First-principles data

α-cristobalite SiO2(101) with 4.9 OCH3 per nm², reaction MoCl5 → MoCl4* + Cl* (opening one of the surface's Si-O bonds), 1.63 nm² cell; optB88-vdW//r2SCAN+rVV10 (remark: r2SCAN+rVV10 missed its lab check on barriers; a lower path may exist); activation barrier relative to the adsorbed state 2.93 eV; apparent barrier (transition state vs. separated reactants) 2.04 eV
amorphous HfO2 with 6.7 OH per nm², reaction C6H6O3P* + H* → C6H6 + HO3P* at a full inhibitor layer of phenylphosphonic acid (bound by PhPO3H2 + OH* → PC6H5O3* + H* + H2O; 3.3 per nm²), 1.19 nm² cell; ωB97M-V//r2SCAN+rVV10 (remark: r2SCAN+rVV10 missed its lab check on layers' densities and losses; one patch of a glass that a learned potential made); Ea 2.71 eV
Si0.5Ge0.5(100)-(2×1):H (1 H per dimer atom), reaction Ge-H* + Si3H8 → Ge-SiH3* + SiH3(SiH3), surface cell area 1.22 nm²; optB88-vdW//r2SCAN+rVV10 (remark: r2SCAN+rVV10 missed its lab check on barriers; one random arrangement of the alloy); activation barrier relative to the adsorbed state 2.14 eV; apparent barrier (transition state vs. separated reactants) 1.55 eV
amorphous WO3 with 4.1 OH per nm² (a model of tungsten's native oxide), carrying the product of O-H* + Ru(C6H6)(chd) → O-Ru(C6H6)(chd·H)*, reaction Ru(C6H6)(chd·H)* + H2 → RuH(C6H6)* + chd·H2, surface cell area 1.46 nm²; HSE06-D3(BJ)//r2SCAN+rVV10 (remark: not checked against measurements; a lower path may exist; one patch of a glass that a learned potential made); activation barrier relative to the adsorbed state 0.50 eV; apparent barrier (transition state vs. separated reactants) 0.39 eV
clean C54-TiSi2(001) surface, reaction Ru(EtCp)(dmpd) → Ru(EtCp)* + dmpd* (Ru(EtCp)(dmpd) = (2,4-dimethylpentadienyl)(ethylcyclopentadienyl)ruthenium), surface cell area 1.57 nm²; RPBE//r2SCAN+rVV10 (remark: r2SCAN+rVV10 missed its lab check on barriers; a higher saddle may lie on the way; the adsorbed molecule has a nearly broken bond; the saddle may be that of another motion; the slab has a lower form); activation barrier relative to the adsorbed state 0.38 eV
clean (0001) facet of Co, reaction Ru(acac)2(CO)2 → Ru(acac)2(CO)* + CO* (Ru(acac)2(CO)2 = bis(acetylacetonato)dicarbonylruthenium), surface cell area 1.47 nm²; RPBE//r2SCAN+rVV10 (remark: r2SCAN+rVV10 missed its lab check on barriers; crowded by its periodic images; the adsorbed molecule has a nearly broken bond); activation barrier relative to the adsorbed state 0.34 eV
Ge(100)-(2×1):H with one H per dimer atom, reaction PH2(tBu) → PH(tBu)* + H* (PH2(tBu) = (tert-butyl)phosphine), surface cell area 1.28 nm²; r2SCAN+rVV10 (remark: this method missed its lab check on barriers); activation barrier relative to the adsorbed state 1.05 eV; apparent barrier (transition state vs. separated reactants) 0.70 eV
amorphous Si3N4 with 4.3 NH2 and 4.3 NH per nm², carrying the product of N-H* + WF6 → N-WF5* + HF, reaction WF5* + H2 → WHF4* + HF, 1.16 nm² cell; r2SCAN+rVV10 (remark: not checked against measurements; its edge-sharing tetrahedra may be unusually reactive; one patch of a glass that a learned potential made; the precursor's own reaction is doubtful; the slab has a lower form); activation barrier relative to the adsorbed state 1.23 eV; apparent barrier (transition state vs. separated reactants) 1.13 eV; reaction energy to the adsorbed products, relative to the separated reactants 0.86 eV; reaction energy between isolated reactants and isolated products, surface annealed 1.19 eV; energy cost of desorbing the volatile by-product 0.67 eV
clean TiN(100), reaction MoCl5 → MoCl4* + Cl* at a full inhibitor layer of methanesulfonic acid (bound by MeSO3H → CH3SO3* + ½ H2; 5.6 per nm²), surface cell area 1.78 nm²; r2SCAN+rVV10 (remark: not checked against measurements; from a constrained structure, not a true saddle; the adsorbed precursor is ionized, so this holds only at about one per cell); activation barrier relative to the adsorbed state 4.70 eV
clean (110) facet of W, reaction [C4H9S]* + Mo(PhEt)2 → [C4H9S]Mo(PhEt)* + PhEt (Mo(PhEt)2 = bis(ethylbenzene)molybdenum) at a full inhibitor layer of butanethiol (bound by BuSH → C4H9S* + ½ H2; 6.1 per nm²), less one molecule per cell,, surface cell area 1.48 nm²; optB88-vdW//r2SCAN+rVV10 (remark: not checked against measurements; from a constrained structure, not a true saddle; the reference layer relaxed to a lower form); activation barrier relative to the adsorbed state 5.76 eV
(0001) surface of wurtzite CoO bearing 5.7 bridging OH groups per square nanometre, representing cobalt native oxide, reaction Hf(NO3)4 → Hf(NO3)3* + NO3*, surface cell area 1.40 nm²; rev-vdW-DF2//r2SCAN+rVV10 (remark: r2SCAN+rVV10 missed its lab check on barriers; a lower path may exist; includes a rearrangement of the surface; the adsorbed molecule has a nearly broken bond; this method nearly closes the oxide's gap); activation barrier relative to the adsorbed state 0.81 eV
clean (111) facet of Cu, reaction Hf(MeCp)2Me2 → Hf(MeCp)2Me* + Me* (Hf(MeCp)2Me2 = dimethylbis(methylcyclopentadienyl)hafnium), surface cell area 1.48 nm²; rev-vdW-DF2//r2SCAN+rVV10 (remark: r2SCAN+rVV10 missed its lab check on barriers); activation barrier relative to the adsorbed state 0.82 eV; apparent barrier (transition state vs. separated reactants) -0.02 eV